single Mg_N substitution 0.8 Å below the N-terminated (10-11) surface of ε-TaN, Mg displaced from the lattice site after relaxation / rev-vdW-DF2 / height of Mg above the clean surface's top atoms 1.03 Å / displacement of Mg from the lattice site 2.01 Å / distance from Mg to the nearest N 2.13 Å / distance from Mg to the nearest Ta 2.91 Å / Bader charge of Mg 1.07 e / largest displacement of a host atom 0.15 Å
thermal ALD of Cu on Cu(111) from Cu(hfac)(cod), then N2H4, doses: 10 Pa for 2 s then 100 Pa for 10 s, with 5 s purges, cod: 1,5-cyclooctadiene, hfac: hexafluoroacetylacetonate / a mean-field microkinetic model on optB88-vdW//rev-vdW-DF2 (worse than guessing on published processes) (remark: this model missed its lab check; the precursor already loosens a ligand as it lands; the model has no sink for the precursor's carbon, so any that stays limits growth; no growth of Cu, with solid C favoured; that may be false, as this functional puts deposition too far uphill; a gap in growth may be false, as a full layer can jam in the model) / net Cu growth per cycle (300 °C) 0.00 atoms/nm²
polar orthorhombic HfO₂ (space group Pca2_1) with 3.12% of the cations replaced by Al and 3.12% by P, fully relaxed, single Hf₃₀AlPO₆₄ SQS / r2SCAN+rVV10 (remark: not checked against measurements; a more distorted form of the stress-free polar phase is lower) / computed band gap (counting any defect levels) 4.79 eV
subsurface F interstitial at the Si-terminated ZrSi₂(021) surface, axes c < a < b, the most weakly bound atom of an adsorbed layer of 9.8 F atoms/nm² (6 per cell), with the others left on the surface, most stable site 2.58 to 5.16 Å deep / RPBE on rescaled rev-vdW-DF2 geometries (remark: the same calculation in rev-vdW-DF2 missed its lab check on pure metals) / energy relative to F on the surface 2.99 eV
substitutional tungsten on an copper site in a-Cu₅₀Zr₅₀, averaged over sites / PBEsol on r2SCAN geometries (remark: not checked against measurements; a learned potential made the glass; some hops differ from the host atom's; only 1 site gave a value; sites were chosen for an easy hop of the host's atom) / binding energy to a neighbouring Cu vacancy (positive if they attract) 0.22 eV
c-elemental silicon, complex of a H interstitial and a substitutional Se dopant, charge 0, spin 1/2, about C3v symmetry, nucleus: Si with 4 Si at 2.35 to 2.36 Å, 5.84 Å from the atom with the most spin, mean of 3 alike / hybrid DFT (HSE06) (remark: the cell is far too small for this state) / net spin on the atom (in its Voronoi cell) 0.004 electrons / net s spin on the atom (in its PAW sphere) 0.002 electrons / net p spin on the atom (in its PAW sphere) 0.001 electrons
clean Co(0001) surface, surface Co atom (bonded to 9 Co, and to Al of the adsorbate; level with the adsorbate-free surface's top heavy atom) beside intact adsorbed AlMe2Cl, coverage = 1.19/nm2 / r2SCAN ΔSCF on r2SCAN+rVV10 geometries (remark: its lab check passed, but had no case like this; partly dissociated, with a bond stretched by over 18%; its calibration, in a metal, may not carry over; at best metastable, as a reacted form is lower; about the mean of a spin-split line) / core-level Co 2p3/2 binding energy (from the Fermi level, calibrated to one measured line) 778.38 eV
amorphous indium-zinc oxide (1:2 In:Zn), O atom (bonded to 2 In and 2 Zn; 2.92 Å from the defect) at interstitial H (charge +1; as a hydroxyl; nearest metals Zn at 2.4 Å, Zn at 2.4 Å, Zn at 2.5 Å, Zn at 2.6 Å and In at 2.6 Å) / LAK on r2SCAN geometries (remark: such values missed their lab check; a learned potential made the glass; the sign means little, as η is near 1) / quadrupole coupling C_Q of ¹⁷O -2.38 MHz